DFT results

[HSE06 ΔSCF on r2SCAN+rVV10 geometries] α-quartz SiO2(10-10) with 7.6 vicinal ≡Si-OH per nm², Al atom (bonded to 2 C and Cl, and to O of the surface) of intact adsorbed AlMe2Cl, surface concentration Γ = 0.76 nm⁻² (remark: not checked against measurements): Al 2p3/2 core-level shift with respect to Al bound to 2 C and Cl in gaseous dimethylaluminum chloride = -1.43 eV
[PBE0-D3(BJ)//ωB97X-D3(BJ)] initial complex of SiHCl2CH3 with Al(CH3)3 on the gas-phase ligand-exchange pathway to SiCl2(CH3)2 + AlH(CH3)2, in the singlet electronic state (remark: not checked against measurements): enthalpy at 298 K with respect to the infinitely separated reactants = -27.8 kJ mol⁻¹
[PBEsol on r2SCAN+rVV10 geometries] orthorhombic (Pca2_1) Hf0.5Zr0.5O2(111) ferroelectric capacitor with Ru(0001) electrodes at zero bias, 6 cation planes thick, ordered alloy, hcp Ru strained to fit the film, abrupt single-domain model, polarization counted from cubic fluorite, with In in place of all the outermost cations and 1/2 O removed for each outermost cation at its top interface, polarized toward the top interface (remark: the same calculation in HSE06 missed its lab check): electron Schottky barrier height with polarization pointing away from the interface = 1.62 eV, electron barrier Φe at the interface with positive bound polarization charge = 2.58 eV, p-type Schottky barrier with polarisation pointing away from the interface = 2.38 eV, φBp at the interface where P points from the film into the electrode = 1.42 eV
[RPBE on r2SCAN geometries] B2Zr (P6/mmm, No. 191), Cd_B center, chemical potentials bounded by the elemental phases or spontaneous vacancy formation, competing compounds not considered (remark: not checked against measurements; may not be converged with the cell's size): Cd impurity formation energy in the Zr-rich limit, referenced to bulk Cd = 4.93 eV, Cd impurity formation energy in the B-rich limit, referenced to bulk Cd = 6.42 eV
[HSE06 ΔSCF on r2SCAN geometries] 4H-CSi (P6_3mc, No. 186), Sc_Si-N_C pair, 4H polytype, charge 0, on the C site with 4 Si at 1.88 to 1.90 Å and the Si site with 4 C at 1.88 to 1.89 Å, atom: Sc with 3 C at 2.10 to 2.14 Å and 1 N at 2.11 Å, part of the defect (remark: such values missed their lab check, which had only other elements): Sc 2p core-level binding energy shift relative to substitutional Sc on the Si site in charge state -1 = 0.94 eV
[ωB97X-D3(BJ)] intermediate in the gas-phase ligand metathesis TiH3Cl + BH3 → TiH4 + BH2Cl, on the singlet surface, new bonds made with the old ones still present: S − S(separated reactants) at 298 K and 1 bar = -143.7 J/(mol K), r(Ti–B) for the extra bond linking the two reactants = 2.24 angstrom, bond order (Mayer) of the additional Ti···B bonding interaction between the reactants = 0.33, r(Ti–H) for the extra bond linking the two reactants = 1.99 angstrom, bond order (Mayer) of the additional Ti···H bonding interaction between the reactants = 0.25, sum of Hirshfeld atomic charges Σq over the fragment from reactant 1 = 0.08 e
[r2SCAN+rVV10 on rescaled PBEsol geometries] Fe (Im-3m, No. 229), cleavage along a (100) plane decorated with H interstitials, H areal density 3.22 nm⁻², i.e. 1 per 4 in-plane primitive cells, uncharged cell, interlayer spacing 1.39 Å at the cut (remark: not checked against measurements): Griffith work of fracture after relaxation (both fracture surfaces together) = 5.26 J/m^2
[HSE06 on r2SCAN geometries] amorphous InZnO_x (In/Zn = 1/1), O atom (bonded to 3 In and 1 Zn; 2.63 Å from the defect) at an O vacancy holding two H (charge 0; as two H on metals; the missing O was bonded to 2 In and 2 Zn; nearest metals Zn at 2.0 Å, In at 2.1 Å, Zn at 2.5 Å, In at 2.7 Å and In at 3.4 Å) (remark: such values missed their lab check; a learned potential made the glass; the structure isn't a minimum in HSE06): C_Q(¹⁷O) = -1.49 MHz
[HISS] a C dangling bond (backed by three Si, a C adatom over a second-layer C) near the interface of SiO2 on the polar faces of 4H-SiC, 0.5 Å into the amorphous SiO2 from interface 1, the Si face, (0001), of 4H-SiC against SiO2, total charge +1, reaction: among the atoms of C-H + H on an anion, a step that breaks C-H and C-H and forms C-C, Si-C and H-H (remark: one path at one site in one model; a more direct path may be much lower; more than one step, with one saddle converged; the same calculation in HSE06 missed its lab check): ΔETS vs. neutral dangling bond, gas-phase H2 and a hole at the 4H-SiC valence band maximum = -1.76 eV
[RPBE] single adsorbed nickel atom on (0001)-oriented titanium strained 3% in biaxial tension (remark: the same calculation in r2SCAN+rVV10 missed its lab check on metal adatoms; the adatom is metastable, as it's lower once it enters or rearranges the surface): E_ads (vs. isolated atom, negative = bound) = -4.337 eV
[r2SCAN+rVV10] SrF2(111), top Sr atom (originally bonded to 7 F) carrying 1 NH3, 1.29 nm² cell: atomic charge of Sr from Bader analysis = 1.71 e, total Bader charge on the ligands = 0.03 e, Sr atom outward displacement = 0.08 angstrom, shortest bond length between the Sr atom and the surface = 2.51 angstrom, residual coordination number of the Sr atom to the surface = 7
[r2SCAN] monoclinic ZrO2 (P21/c), vanadium (V, which isn't a vacancy) on Zr's site, net spin 1 μB at charge +2 and 0 μB at charge +1 (remark: the same atoms are lower as another defect; one charge would lose its carrier to a band; from an extrapolated curve; such values missed their lab check): energy released on relaxing charge state +2 from the equilibrium geometry of charge state +1 to its own = 0.86 eV, Huang–Rhys factor on the q = +2 potential energy surface, starting from the q = +1 structure = 23